{"compound": "ZnMnP2O7", "space_group": "No. 2", "method": "r²SCAN+U", "hole effective mass along [1−10] [m₀]": 5.6}
{"compound": "CaLa3P4", "space_group": "No. 221", "method": "r²SCAN+rVV10", "average Bader charge of Ca [e]": 1.45, "average Bader charge of La [e]": 1.70, "average Bader charge of P [e]": -1.64}
{"compound": "MgTiO(BO3)", "space_group": "P21/c", "method": "r²SCAN+U", "magnetic moment per atom [μB/atom]": 0.00}
{"compound": "Rb2FeCrF6", "space_group": "I4/mmm", "method": "DFT-HSE06", "size of the largest magnetic moment inside any iron atomic sphere [μ_B]": 3.41, "size of the largest magnetic moment inside any chromium atomic sphere [μ_B]": 3.14}
{"compound": "HfMoC2", "space_group": "No. 160", "method": "DFT-r2SCAN", "DOS(E_F) (with SOC) [per eV per atom]": 0.04}
{"compound": "Cm5Tc2O12", "space_group": "C2/m", "method": "DFT-r2SCAN", "m_e*[010] [m₀]": 18, "m_e* at 6° from the (100) plane normal [m₀]": 38}
{"compound": "CrRh2", "space_group": "No. 139", "method": "DFT-r2SCAN", "plasma frequency ω_p [eV]": 5.27, "√⟨v_F²⟩ [×10⁵ m/s]": 3.87, "product of resistivity and mean free path [×10⁻¹⁶ Ω m²]": 7.62, "ω_p,min [eV]": 3.59, "largest principal plasma frequency [eV]": 5.94, "ρ_0λ along the best axis [×10⁻¹⁶ Ω m²]": 6.26}
{"compound": "Na3AgH4", "space_group": "Pmn21", "method": "DFT-r2SCAN", "energy separation between the two highest valence bands [eV]": 0.24}
{"compound": "C16H11Cl3O5", "space_group": "No. 2", "method": "r²SCAN+rVV10", "⟨V_Bader⟩(C) [Å3]": 8.9, "⟨V_Bader⟩(H) [Å3]": 5.0, "⟨V_Bader⟩(O) [Å3]": 15.4, "⟨V_Bader⟩(Cl) [Å3]": 30.5}
{"compound": "LaNbO3(TeO3)", "space_group": "No. 2", "method": "DFT-r2SCAN", "band gap pressure coefficient [meV/GPa]": -36.9, "calculated hydrostatic deformation potential of the gap (dE_g/dlnV) [eV]": 3.20, "calculated direct-gap volume deformation potential a_V [eV]": 3.37, "bulk modulus [GPa]": 86.6}
{"compound": "Ca4Mn3O10", "space_group": "No. 61", "method": "r²SCAN+U", "CBM effective mass [m₀]": 0.54}
{"compound": "BaRh6Ge4", "space_group": "No. 187", "method": "DFT-r2SCAN", "real part of the dielectric function at 633 nm": -0.58, "optical dielectric constant (imaginary part, 633 nm)": 24}